{"compound": "BaPtAuIn", "space_group": "R3m", "method": "r2SCAN", "D(E) averaged from about 0.2 eV below to about 0.2 eV above E_F [states/eV per atom]": 0.464, "mean Fermi speed [10⁵ m/s]": 6.631, "Drude ħω_p (rms average over x, y and z) [eV]": 5.036, "Drude ħω_p (ab-plane component) [eV]": 5.887, "c-axis Drude plasma frequency [eV]": 2.600, "direction-averaged ρλ [10⁻¹⁶ Ω m²]": 16.18}
{"compound": "Ba2SrCaCu", "space_group": "P4/mmm", "method": "vdW-DF-cx", "D(E) averaged from about 0.2 eV below to about 0.2 eV above E_F [states/eV per atom]": 0.777}
{"compound": "RuRhP", "space_group": "F-43m", "method": "r2SCAN", "D(E) averaged from about 0.2 eV below to about 0.2 eV above E_F [states/eV per atom]": 0.928, "mean Fermi speed [10⁵ m/s]": 4.855, "polycrystalline shear modulus in the Voigt-Reuss-Hill approximation [GPa]": 71.22, "aggregate Young's modulus Y (VRH) [GPa]": 195.3, "elastic stiffness c11 [GPa]": 492.8, "elastic stiffness c12 [GPa]": 133.2}
{"compound": "BaSrZnAl", "space_group": "R3m", "method": "LDA", "D(E) averaged from about 0.2 eV below to about 0.2 eV above E_F [states/eV per atom]": 1.026, "mean Fermi speed [10⁵ m/s]": 2.491}